Computed values

| crystal | theory | remark | result |
|---|---|---|---|
| Mo–ring bond cleavage in Mo(cyclo[CCHCHCHCHCH])(C₆H₆)* on Mo(321) to give adsorbed Mo(C₆H₆) and adsorbed cyclo[CCHCHCHCHCH] | harmonic transition-state theory on rev-vdW-DF2 | this method missed its lab check on barriers; the barrier may be too low, as DFT didn't follow the whole path; the barrier may be far too high, as the path may not begin at the reactant's lowest pose | log10 of the forward rate constant in s⁻¹ (200 °C) 5.9; log10 of the forward rate constant in s⁻¹ (300 °C) 7.2; log10 of the forward rate constant in s⁻¹ (400 °C) 8.1; log10 of the backward rate constant in s⁻¹ (300 °C, per site at unit coverages) 5.1 |
| the reaction Ru(PF3)2* → Ru(PF3)* + PF3* on Ru(0001) | harmonic transition-state theory on optB88-vdW//rev-vdW-DF2 | the same calculation in rev-vdW-DF2 missed its lab check on barriers; an earlier saddle may be higher | log10 of the forward rate constant in s⁻¹ (200 °C) 8.8; log10 of the forward rate constant in s⁻¹ (300 °C) 9.4; log10 of the forward rate constant in s⁻¹ (400 °C) 9.9 |